Computed values

Sc2B2N (space group R-3m, no. 166) / r²SCAN / ΔE_f -1.37 eV atom⁻¹
caesium auride (CsAu) (space group P63/mmc, no. 194) / r2SCAN+rVV10 / ΔE_f -0.32 eV atom⁻¹
Ag3CuSi2Te6 (space group P1) / r2SCAN+rVV10 / ΔE_f -0.06 eV atom⁻¹
MnP-type IrSi (space group Pnma) / r²SCAN / ΔE_f -0.73 eV atom⁻¹; vs measured: formation enthalpy -0.69383 eV/atom
Zn5Ga6O14 (space group P-1, no. 2) / r²SCAN / ΔE_f -1.88 eV atom⁻¹
LiZnInP2 (space group P-4m2, no. 115) / HSE06 / ΔE_f -0.47 eV atom⁻¹
Zr3Ta2Si3O (space group P63/mcm, no. 193) / r²SCAN / ΔE_f -1.34 eV atom⁻¹
Li2Mn5O10 (space group P-1) / r2SCAN+U / ΔE_f -1.99 eV atom⁻¹
magnesium cobaltite (MgCo2O4) (space group P2/m, no. 10) / r²SCAN / ΔE_f -1.75 eV atom⁻¹
FeGeSi (space group Cmce, no. 64) / r²SCAN / ΔE_f 0.00 eV atom⁻¹
TiPd5Hg2 (space group I4/mmm, no. 139) / r²SCAN / ΔE_f -0.40 eV atom⁻¹
CdAl22SiSb24 (space group P-42m, no. 111) / r2SCAN+rVV10 / ΔE_f -0.19 eV atom⁻¹
OsIrAl2 (space group Fm-3m, no. 225) / r²SCAN / ΔE_f -0.79 eV atom⁻¹
HgIn4Br5 (space group P4/m) / r2SCAN+rVV10 / ΔE_f -0.58 eV atom⁻¹
YCo2Si2 (space group P4/nmm) / r²SCAN / ΔE_f -0.68 eV atom⁻¹
CaLa5In2 (space group I4/mmm, no. 139) / r²SCAN / ΔE_f -0.36 eV atom⁻¹
AgScS2 (space group R3m, no. 160) / r2SCAN+rVV10 / ΔE_f -1.43 eV atom⁻¹
NiNb8PTe8 (space group P21212, no. 18) / r2SCAN+rVV10 / ΔE_f -0.63 eV atom⁻¹
Ta5MnFe6Sb6 (space group P-4m2) / r²SCAN / ΔE_f -0.14 eV atom⁻¹
digallium pentatelluride (Ga2Te5) (space group Cmc21, no. 36) / r2SCAN+rVV10 / ΔE_f -0.28 eV atom⁻¹
BiAuO2 (space group P21/m, no. 11) / r²SCAN / ΔE_f -0.82 eV atom⁻¹
ordered Hg0.25Zn0.75CN2 (space group I-42m, no. 121) / r²SCAN / ΔE_f 0.02 eV atom⁻¹
CuAlGe2P4 (space group I-4, no. 82) / r2SCAN+rVV10 / ΔE_f -0.29 eV atom⁻¹
beryllium arsenide (Be3As2) (space group I41/acd, no. 142), treated as non-magnetic / r²SCAN / ΔE_f -0.17 eV atom⁻¹
V2WSe3S3 (space group P63cm, no. 185) / r2SCAN+rVV10 / ΔE_f -0.85 eV atom⁻¹
Pb3MoO6 (space group P-1, no. 2) / r²SCAN / ΔE_f -1.68 eV atom⁻¹
Sr3PbO4 (space group Fmm2, no. 42) / r²SCAN / ΔE_f -2.54 eV atom⁻¹
ordered SnTe0.5Se0.5 (space group P21, no. 4) / r2SCAN+rVV10 / ΔE_f -0.36 eV atom⁻¹
KLaSn3Te5 (space group R3m, no. 160) / HSE06+D3 / ΔE_f -0.84 eV atom⁻¹
Nb2V3Al (space group R-3m) / GGA-PBEsol / ΔE_f -0.12 eV atom⁻¹
Li3Mn3Sn2 (space group Pn-3m, no. 224) / r²SCAN / ΔE_f -0.20 eV atom⁻¹
CdZn2O3 (space group Cmc21) / HSE06+D3 / ΔE_f -1.36 eV atom⁻¹